Relaxed structures from a DFT study of O on Sb's site at the Sb core of the 90° Shockley partial in AlSb (F-43m)

They can include metastable forms and reference structures, such as a clean host or a free molecule. Learned potentials proposed many of the starting structures, and made any amorphous part.

The host after the guest has left (288 Al and 288 Sb atoms), relaxed in r2SCAN:
576
Lattice="21.3824 -21.4636 0.0156 23.9224 21.4636 -0.0279 0 0 17.4789" pbc="T T T"
Sb 22.246 -18.346 0.043
Al 24.745 -17.45 0.032
Sb 24.626 -14.777 0.015
Sb 17.082 -14.729 0.036
Al 19.61 -13.845 0.028
Sb 11.96 -11.166 0.038
Sb 19.565 -11.164 0.015
Al 14.502 -10.253 0.008
Al 9.369 -6.67 0.03
Sb 9.274 -3.993 0.032
Al 4.165 -3.128 0.035
Al 41.129 4.056 0.031
Sb 18.206 6.738 -0.008
Al 20.705 7.623 -0.015
Al 28.235 7.592 -0.007
Al 35.885 7.589 0.031
Sb 20.721 10.292 0.002
Sb 28.269 10.274 0.003
Al 15.711 11.124 0.011
Al 23.226 11.19 -0.003
Al 30.804 11.167 0.025
Sb 23.178 13.866 0.01
Sb 30.77 13.853 0.012
Al 18.143 14.736 0.03
Al 25.691 14.757 0.006
Sb 25.57 17.432 0.01
Al 20.494 18.342 0.038
Sb 39.401 -4.047 0.078
Sb 3.777 -0.461 0.114
Sb 41.507 -0.448 0.068
Al 1.225 0.446 0.058
Al 8.662 0.424 0.072
Al 38.957 0.478 0.12
Sb 38.6 3.146 0.065
Al 33.365 3.893 0.102
Sb 33.352 6.612 0.059
Sb 15.672 13.787 0.054
Al 34.485 -3.332 0.186
Al 15.102 0.671 0.305
Sb 34.082 -0.698 0.603
Al 12.738 0.657 1.397
Sb 31.406 -0.705 1.799
Sb 13.322 -3.89 2.022
Sb 30.828 -11.197 2.149
Al 28.368 -6.778 2.144
Al 13.261 -6.594 2.124
Sb 28.43 -4.105 2.117
Al 30.949 -3.337 2.085
Sb 23.93 -0.442 2.137
Al 26.491 0.466 2.056
Sb 26.859 3.129 2.134
Sb 11.949 3.166 2.053
Al 29.446 3.984 2.129
Al 7.071 4.065 2.147
Al 14.393 4.145 2.137
Al 9.479 7.615 2.111
Sb 18.492 -18.312 2.242
Al 21.006 -17.421 2.23
Sb 20.876 -14.748 2.211
Sb 28.368 -14.738 2.167
Al 23.389 -13.866 2.199
Al 15.808 -13.83 2.226
Sb 23.336 -11.191 2.185
Sb 15.774 -11.141 2.205
Al 33.35 -10.382 2.167
Al 18.312 -10.254 2.203
Al 25.844 -10.302 2.177
Al 10.698 -10.228 2.228
Sb 33.334 -7.736 2.164
Sb 18.341 -7.57 2.2
Sb 25.856 -7.631 2.162
Sb 10.707 -7.516 2.213
Al 20.883 -6.692 2.183
Sb 5.485 -4.002 2.228
Sb 21.016 -4.012 2.181
Al 15.969 -3.066 2.151
Al 23.559 -3.108 2.154
Sb 16.554 -0.448 2.243
Al 19.049 0.447 2.196
Al 42.792 0.483 2.209
Sb 4.609 3.107 2.2
Sb 19.305 3.121 2.17
Al 21.814 4.033 2.163
Sb 21.93 6.708 2.17
Sb 29.523 6.675 2.165
Sb 37.198 6.714 2.216
Sb 14.458 6.786 2.17
Al 32.081 7.55 2.235
Al 16.966 7.612 2.176
Al 24.444 7.615 2.169
Sb 16.969 10.27 2.192
Sb 24.481 10.294 2.183
Sb 32.1 10.261 2.209
Al 19.462 11.175 2.185
Al 27.005 11.189 2.186
Sb 19.413 13.846 2.199
Sb 26.973 13.871 2.194
Al 21.908 14.751 2.195
Al 29.5 14.779 2.199
Sb 21.78 17.425 2.202
Al 24.275 18.328 2.193
Sb 23.926 21.001 2.202
Al 35.813 -6.823 2.263
Al 38.171 -3.137 2.276
Al 8.013 -3.047 2.256
Al 5.099 0.451 2.273
Sb 34.767 3.054 2.313
Al 37.303 4.031 2.257
Sb 35.748 -4.16 2.352
Sb 37.776 -0.462 2.356
Sb 7.701 -0.375 2.421
Al 35.21 0.419 2.707
Sb 12.772 -0.406 3.933
Al 30.35 0.435 4.079
Sb 27.769 -0.459 4.196
Al 29.582 -10.341 4.338
Sb 29.573 -7.685 4.335
Sb 14.508 -7.507 4.348
Al 32.093 -6.904 4.342
Al 24.657 -6.698 4.347
Sb 32.092 -4.266 4.296
Sb 24.795 -4.019 4.329
Al 27.323 -3.12 4.307
Al 12.161 -3.001 4.266
Sb 15.562 3.109 4.3
Sb 23.056 3.13 4.34
Sb 30.765 3.079 4.304
Al 18.061 4.011 4.345
Al 25.597 4.036 4.32
Al 10.745 4.106 4.264
Sb 25.712 6.717 4.345
Sb 10.727 6.763 4.284
Al 28.252 7.605 4.345
Sb 22.257 -18.337 4.416
Al 24.759 -17.44 4.403
Sb 24.634 -14.769 4.384
Sb 17.101 -14.723 4.408
Al 27.133 -13.876 4.368
Al 19.626 -13.84 4.399
Sb 11.967 -11.165 4.409
Sb 19.58 -11.163 4.383
Sb 27.078 -11.209 4.358
Al 22.104 -10.278 4.372
Al 14.496 -10.214 4.381
Sb 22.138 -7.6 4.36
Al 17.074 -6.649 4.383
Al 9.448 -6.542 4.403
Sb 39.458 -4.064 4.417
Sb 17.171 -3.962 4.385
Sb 9.476 -3.811 4.406
Al 4.136 -3.138 4.403
Al 19.762 -3.099 4.361
Sb 3.772 -0.466 4.398
Sb 20.163 -0.439 4.43
Sb 41.641 -0.443 4.413
Al 15.276 0.424 4.4
Al 1.246 0.458 4.394
Al 22.721 0.462 4.352
Al 39.133 0.508 4.41
Sb 8.248 3.247 4.364
Sb 38.631 3.156 4.435
Al 41.153 4.066 4.406
Sb 33.367 6.606 4.427
Sb 18.173 6.686 4.357
Al 13.221 7.63 4.352
Al 20.676 7.592 4.353
Al 35.897 7.591 4.403
Sb 13.213 10.278 4.357
Sb 20.706 10.267 4.364
Sb 28.295 10.298 4.364
Al 15.722 11.127 4.38
Al 23.211 11.175 4.368
Al 30.832 11.217 4.38
Sb 15.697 13.782 4.413
Sb 23.166 13.851 4.378
Sb 30.835 13.925 4.377
Al 18.171 14.725 4.389
Al 25.678 14.746 4.377
Sb 25.549 17.42 4.38
Al 20.543 18.339 4.394
Al 33.403 3.885 4.472
Al 34.523 -3.33 4.57
Al 8.817 0.655 4.706
Sb 34.188 -0.697 5.067
Al 11.182 0.643 5.784
Sb 31.477 -0.655 6.203
Al 26.549 0.466 6.413
Sb 11.92 3.156 6.431
Sb 30.833 -11.193 6.523
Al 25.851 -10.29 6.54
Sb 18.352 -7.581 6.549
Sb 25.872 -7.617 6.533
Al 28.385 -6.752 6.518
Al 20.893 -6.697 6.542
Sb 28.472 -4.08 6.501
Sb 21.033 -4.021 6.526
Sb 13.31 -3.885 6.541
Al 30.993 -3.282 6.469
Al 23.577 -3.111 6.511
Sb 23.999 -0.451 6.492
Sb 19.28 3.115 6.533
Sb 26.861 3.132 6.494
Al 14.413 4.029 6.498
Al 21.802 4.022 6.519
Al 29.433 4 6.477
Sb 14.444 6.697 6.516
Sb 21.923 6.702 6.536
Sb 29.518 6.688 6.524
Al 9.486 7.61 6.484
Al 16.944 7.584 6.541
Al 24.442 7.602 6.53
Sb 24.475 10.281 6.549
Al 27 11.171 6.549
Sb 18.491 -18.319 6.626
Al 21.007 -17.425 6.608
Sb 20.879 -14.749 6.588
Sb 28.367 -14.728 6.569
Al 23.393 -13.863 6.573
Al 15.813 -13.829 6.588
Sb 23.343 -11.185 6.559
Sb 15.777 -11.141 6.561
Al 18.317 -10.261 6.564
Al 33.342 -10.34 6.552
Al 10.697 -10.229 6.589
Sb 33.336 -7.688 6.553
Sb 10.704 -7.518 6.584
Al 35.842 -6.852 6.626
Al 13.255 -6.591 6.553
Sb 5.455 -4.035 6.58
Al 38.234 -3.174 6.604
Al 7.97 -3.069 6.574
Al 15.925 -3.033 6.591
Sb 38.003 -0.485 6.579
Al 4.879 0.441 6.633
Al 18.837 0.457 6.596
Al 42.856 0.482 6.592
Sb 4.602 3.119 6.579
Al 37.315 4.029 6.627
Al 7.074 4.074 6.577
Sb 37.208 6.713 6.588
Al 32.069 7.575 6.576
Sb 16.962 10.249 6.562
Sb 32.093 10.278 6.566
Al 19.461 11.151 6.551
Sb 19.424 13.819 6.562
Sb 26.959 13.852 6.56
Al 21.914 14.746 6.569
Al 29.483 14.753 6.557
Sb 21.794 17.422 6.579
Al 24.289 18.332 6.576
Sb 24.005 21.014 6.587
Sb 35.818 -4.201 6.696
Sb 7.37 -0.45 6.669
Sb 34.786 3.058 6.702
Sb 16.228 -0.363 6.755
Al 35.548 0.472 7.025
Sb 11.144 -0.437 8.301
Al 30.372 0.456 8.499
Al 11.788 -3.033 8.63
Sb 27.78 -0.456 8.58
Al 10.755 4.091 8.627
Al 27.129 -13.826 8.741
Sb 27.093 -11.161 8.728
Al 14.5 -10.255 8.749
Al 22.095 -10.278 8.743
Al 29.604 -10.294 8.705
Sb 14.539 -7.563 8.713
Sb 22.127 -7.598 8.733
Sb 29.62 -7.624 8.706
Al 32.131 -6.765 8.725
Al 17.094 -6.686 8.736
Al 24.651 -6.701 8.717
Sb 32.195 -4.086 8.706
Sb 17.228 -4.01 8.722
Sb 24.786 -4.019 8.7
Al 19.794 -3.12 8.712
Al 27.315 -3.115 8.678
Sb 20.192 -0.461 8.697
Al 22.727 0.461 8.655
Sb 8.311 3.112 8.729
Sb 23.047 3.128 8.7
Sb 30.719 3.108 8.662
Sb 15.647 3.255 8.717
Al 25.59 4.028 8.684
Al 18.135 4.087 8.721
Sb 10.719 6.744 8.665
Sb 18.205 6.744 8.729
Sb 25.7 6.705 8.713
Al 13.225 7.588 8.698
Al 20.705 7.627 8.725
Al 28.241 7.582 8.717
Sb 13.217 10.239 8.702
Sb 20.719 10.296 8.743
Sb 28.269 10.267 8.736
Al 23.226 11.189 8.739
Sb 30.766 13.852 8.749
Sb 22.256 -18.341 8.798
Al 24.754 -17.439 8.78
Sb 24.641 -14.762 8.759
Sb 17.079 -14.738 8.781
Al 19.609 -13.847 8.771
Sb 11.961 -11.168 8.778
Sb 19.567 -11.165 8.756
Al 9.364 -6.669 8.771
Sb 39.465 -4.121 8.77
Sb 9.269 -3.992 8.773
Al 4.162 -3.13 8.786
Sb 41.667 -0.464 8.779
Al 8.654 0.423 8.816
Al 39.164 0.449 8.751
Al 1.24 0.451 8.845
Sb 38.603 3.095 8.814
Al 33.324 3.946 8.803
Al 41.125 4.047 8.786
Sb 33.339 6.649 8.768
Al 35.881 7.586 8.764
Al 15.719 11.112 8.753
Al 30.801 11.165 8.754
Sb 15.69 13.769 8.801
Sb 23.176 13.864 8.758
Al 18.176 14.68 8.75
Al 25.69 14.754 8.752
Sb 25.567 17.43 8.764
Al 20.539 18.316 8.771
Al 34.715 -3.293 8.93
Sb 3.785 -0.462 8.878
Al 15.1 0.669 9.041
Sb 35.264 -0.689 9.462
Al 12.737 0.656 10.134
Sb 13.322 -3.892 10.759
Sb 37.851 -0.658 10.801
Sb 31.315 -0.513 10.758
Al 26.468 0.464 10.767
Sb 11.95 3.164 10.79
Al 9.479 7.617 10.847
Sb 28.369 -14.736 10.907
Al 23.387 -13.862 10.939
Sb 15.749 -11.182 10.942
Sb 23.341 -11.186 10.924
Sb 30.827 -11.195 10.885
Al 33.346 -10.381 10.895
Al 18.291 -10.279 10.941
Al 25.85 -10.287 10.915
Sb 33.331 -7.734 10.889
Sb 18.328 -7.589 10.936
Sb 25.873 -7.613 10.901
Al 20.871 -6.703 10.916
Al 28.384 -6.735 10.885
Al 13.26 -6.596 10.862
Sb 28.48 -4.056 10.867
Sb 21.005 -4.021 10.911
Al 30.989 -3.191 10.875
Al 15.969 -3.066 10.886
Al 23.548 -3.113 10.878
Sb 23.909 -0.446 10.854
Al 19.056 0.446 10.918
Sb 4.614 3.107 10.945
Sb 19.311 3.121 10.903
Sb 26.845 3.125 10.867
Al 21.821 4.031 10.895
Al 29.424 3.989 10.875
Al 7.074 4.066 10.888
Al 14.396 4.14 10.873
Sb 37.136 6.616 10.946
Sb 21.932 6.709 10.909
Sb 29.514 6.679 10.904
Sb 14.461 6.78 10.903
Al 16.969 7.609 10.918
Al 24.45 7.609 10.905
Sb 16.971 10.266 10.94
Sb 24.481 10.289 10.924
Sb 32.093 10.268 10.943
Al 19.464 11.172 10.934
Al 27.007 11.181 10.925
Sb 26.972 13.864 10.938
Al 21.904 14.746 10.947
Al 29.499 14.772 10.942
Sb 18.486 -18.325 10.994
Al 21.002 -17.426 10.979
Sb 20.872 -14.752 10.954
Al 15.757 -13.885 10.962
Al 10.695 -10.23 10.964
Sb 10.705 -7.518 10.95
Al 35.822 -6.88 11.024
Sb 5.484 -4.008 10.975
Al 38.242 -3.301 10.977
Al 8.011 -3.05 11
Sb 16.56 -0.449 10.972
Al 5.1 0.45 11.032
Al 42.745 0.467 11.01
Sb 34.532 3.04 11.047
Al 37.185 3.896 10.976
Al 32.066 7.561 10.961
Sb 19.409 13.842 10.959
Sb 21.77 17.42 10.968
Al 24.265 18.326 10.951
Sb 23.896 20.998 10.981
Sb 35.784 -4.232 11.143
Sb 7.701 -0.377 11.17
Al 33.747 0.467 11.3
Sb 12.782 -0.407 12.669
Al 30.054 0.444 12.882
Sb 32.064 -4.298 13.03
Al 27.267 -3.139 13.038
Al 12.165 -3.002 13.005
Sb 27.555 -0.465 12.997
Sb 15.566 3.108 13.038
Al 10.747 4.103 13.001
Sb 10.727 6.757 13.018
Al 24.759 -17.443 13.144
Sb 17.06 -14.763 13.143
Sb 24.629 -14.773 13.123
Al 19.593 -13.867 13.134
Al 27.129 -13.882 13.106
Sb 11.959 -11.184 13.142
Sb 19.559 -11.187 13.119
Sb 27.07 -11.216 13.095
Al 29.574 -10.352 13.074
Al 22.085 -10.296 13.107
Al 14.486 -10.228 13.116
Sb 29.556 -7.698 13.069
Sb 22.117 -7.617 13.095
Sb 14.503 -7.518 13.084
Al 32.077 -6.932 13.069
Al 17.067 -6.657 13.118
Al 24.634 -6.715 13.08
Al 9.45 -6.545 13.142
Sb 17.166 -3.968 13.12
Sb 24.752 -4.038 13.061
Sb 9.481 -3.814 13.145
Al 4.131 -3.141 13.149
Al 19.755 -3.105 13.094
Sb 41.387 -0.461 13.134
Al 15.286 0.422 13.136
Al 22.702 0.46 13.078
Sb 23.054 3.127 13.079
Sb 30.659 3.07 13.089
Sb 8.252 3.243 13.102
Al 18.067 4.007 13.083
Al 25.594 4.032 13.063
Al 41.095 4.021 13.134
Sb 18.176 6.682 13.099
Sb 25.712 6.713 13.086
Al 13.223 7.619 13.083
Al 20.679 7.592 13.097
Al 28.252 7.602 13.092
Al 35.872 7.567 13.133
Sb 13.212 10.262 13.08
Sb 20.704 10.269 13.116
Sb 28.296 10.294 13.106
Al 15.72 11.11 13.133
Al 23.211 11.173 13.112
Al 30.833 11.209 13.126
Sb 23.162 13.85 13.13
Sb 30.838 13.918 13.119
Al 25.674 14.742 13.121
Sb 25.543 17.418 13.132
Al 20.497 18.34 13.149
Sb 22.259 -18.342 13.158
Sb 39.422 -4.077 13.222
Sb 3.754 -0.471 13.151
Sb 20.149 -0.443 13.16
Al 1.22 0.449 13.162
Al 38.761 0.43 13.185
Sb 38.545 3.105 13.159
Al 33.272 3.935 13.224
Sb 33.322 6.638 13.177
Sb 15.687 13.761 13.187
Al 18.154 14.713 13.155
Al 34.474 -3.329 13.294
Al 8.829 0.653 13.445
Sb 33.918 -0.706 13.733
Al 11.193 0.644 14.522
Sb 31.276 -0.743 14.911
Sb 28.389 -4.13 15.229
Al 30.902 -3.375 15.194
Al 26.42 0.484 15.202
Sb 11.923 3.157 15.169
Al 14.416 4.03 15.237
Al 9.483 7.596 15.219
Sb 18.465 -18.331 15.346
Al 20.987 -17.439 15.336
Sb 20.86 -14.763 15.321
Sb 28.363 -14.737 15.305
Al 23.376 -13.879 15.308
Al 15.794 -13.842 15.326
Sb 15.766 -11.153 15.297
Sb 23.323 -11.203 15.295
Sb 30.825 -11.212 15.256
Al 33.341 -10.379 15.278
Al 18.306 -10.271 15.302
Al 25.831 -10.314 15.276
Al 10.697 -10.235 15.326
Sb 33.321 -7.739 15.269
Sb 18.341 -7.591 15.287
Sb 25.837 -7.645 15.267
Sb 10.706 -7.524 15.321
Al 28.347 -6.796 15.253
Al 20.881 -6.707 15.28
Al 13.256 -6.595 15.29
Sb 5.462 -4.038 15.317
Sb 21.011 -4.031 15.265
Sb 13.313 -3.887 15.279
Al 7.976 -3.071 15.311
Al 23.549 -3.123 15.252
Al 15.927 -3.034 15.33
Sb 23.91 -0.458 15.254
Al 18.84 0.453 15.339
Al 42.687 0.454 15.322
Sb 4.605 3.115 15.315
Sb 19.281 3.111 15.274
Sb 26.832 3.139 15.26
Al 21.803 4.016 15.262
Al 29.405 4.012 15.267
Al 7.076 4.068 15.313
Sb 14.444 6.697 15.255
Sb 21.925 6.696 15.277
Sb 29.507 6.695 15.288
Sb 37.184 6.701 15.322
Al 16.946 7.578 15.284
Al 24.443 7.599 15.273
Sb 16.963 10.241 15.312
Sb 24.478 10.278 15.29
Sb 32.092 10.275 15.321
Al 19.455 11.162 15.303
Al 27.002 11.169 15.291
Sb 19.407 13.836 15.332
Sb 26.963 13.849 15.299
Al 29.488 14.75 15.297
Al 21.898 14.757 15.313
Sb 21.764 17.437 15.331
Al 24.264 18.338 15.316
Sb 23.889 21.011 15.315
Al 35.799 -6.832 15.371
Al 38.136 -3.151 15.39
Sb 7.379 -0.452 15.404
Al 4.89 0.439 15.364
Sb 34.717 3.085 15.408
Al 37.267 4.016 15.362
Al 32.061 7.571 15.353
Sb 35.72 -4.169 15.46
Sb 37.664 -0.484 15.472
Sb 16.229 -0.364 15.496
Al 35.109 0.452 15.773
Sb 11.151 -0.437 17.038
Al 30.279 0.417 17.181
Sb 27.704 -0.465 17.318
Al 29.575 -10.354 17.441
Sb 29.559 -7.701 17.439
Sb 32.066 -4.294 17.395
Sb 24.757 -4.03 17.442
Al 27.279 -3.131 17.411
Al 11.793 -3.033 17.368
Al 22.702 0.462 17.433
Sb 30.737 3.062 17.416
Al 25.577 4.036 17.445
Al 10.757 4.092 17.366
Sb 10.718 6.745 17.405
Al 13.225 7.588 17.439
Sb 13.213 10.239 17.445
Al 27.114 -13.853 17.477
Sb 27.064 -11.196 17.465
Al 22.091 -10.283 17.481
Sb 14.539 -7.561 17.452
Sb 22.117 -7.603 17.472
Al 32.078 -6.926 17.45
Al 17.095 -6.686 17.477
Al 24.639 -6.712 17.456
Sb 17.226 -4.011 17.465
Al 19.792 -3.123 17.461
Sb 20.174 -0.462 17.456
Sb 8.312 3.111 17.468
Sb 23.039 3.128 17.452
Sb 15.645 3.258 17.459
Al 18.135 4.083 17.463
Sb 25.696 6.712 17.463
